cubic perovskite cesium cadmium chloride by PBEsol+D3 -> shear modulus (VRH average) 18.72 GPa, Young's modulus E in the Hill approximation 48.50 GPa, elastic stiffness constant C<sub>11</sub> 73.35 GPa, elastic stiffness constant C<sub>12</sub> 22.59 GPa, elastic stiffness constant C<sub>44</sub> 15.24 GPa
Al<sub>3</sub>NiPt [P3m1, No. 156] by SevenNet-0 (machine-learned potential) -> shear modulus (VRH average) 37.99 GPa, Young's modulus E in the Hill approximation 104.3 GPa, elastic stiffness constant C<sub>11</sub> 186.8 GPa, elastic stiffness constant C<sub>12</sub> 114.3 GPa, elastic stiffness constant C<sub>13</sub> 97.85 GPa, elastic stiffness constant C<sub>33</sub> 239.1 GPa
NbZr2O6 [I4/mmm] by SevenNet-0 (machine-learned potential) -> shear modulus (VRH average) 80.45 GPa, Young's modulus E in the Hill approximation 214.1 GPa, elastic stiffness constant C<sub>11</sub> 317.4 GPa, elastic stiffness constant C<sub>12</sub> 206.8 GPa, elastic stiffness constant C<sub>13</sub> 113.3 GPa, elastic stiffness constant C<sub>33</sub> 393.6 GPa
NiPt<sub>2</sub>Co [Pmmm, No. 47] by SevenNet-l3i5 (machine-learned potential) -> shear modulus (VRH average) 91.26 GPa, Young's modulus E in the Hill approximation 240.6 GPa, ν<sub>H</sub> 0.318, polycrystalline longitudinal sound velocity 4.668 km s⁻¹, transverse sound velocity v<sub>t</sub> of the polycrystalline aggregate 2.411 km s⁻¹, Debye temperature from elastic constants 338.1 K
RuSe2 [Pnnm] by PBE+D3(BJ) -> shear modulus (VRH average) 86.18 GPa, Young's modulus E in the Hill approximation 215.4 GPa, ΔE relative to the pyrite structure 30.77 meV atom⁻¹
Zr<sub>3</sub>HfN<sub>4</sub> [P4/mmm, No. 123] by SevenNet-l3i5 (machine-learned potential) -> shear modulus (VRH average) 121.3 GPa, Young's modulus E in the Hill approximation 312.9 GPa, elastic stiffness constant C<sub>11</sub> 402.7 GPa, elastic stiffness constant C<sub>12</sub> 212.0 GPa, elastic stiffness constant C<sub>13</sub> 135.7 GPa, elastic stiffness constant C<sub>33</sub> 463.6 GPa
InScN2 [I-42d] by PET-OMAD-S (machine-learned potential) -> shear modulus (VRH average) 42.69 GPa, Young's modulus E in the Hill approximation 115.9 GPa, elastic stiffness constant C<sub>11</sub> 171.2 GPa, elastic stiffness constant C<sub>12</sub> 116.1 GPa, elastic stiffness constant C<sub>13</sub> 119.8 GPa, elastic stiffness constant C<sub>33</sub> 170.2 GPa
Hg<sub>2</sub>Pb<sub>6</sub>S<sub>3</sub>Se<sub>5</sub> [Pm, No. 6] by PET-OMAD-S (machine-learned potential) -> shear modulus (VRH average) 16.34 GPa, Young's modulus E in the Hill approximation 42.09 GPa, ν<sub>H</sub> 0.288, polycrystalline longitudinal sound velocity 2.589 km s⁻¹, transverse sound velocity v<sub>t</sub> of the polycrystalline aggregate 1.412 km s⁻¹, Debye temperature from elastic constants 156.2 K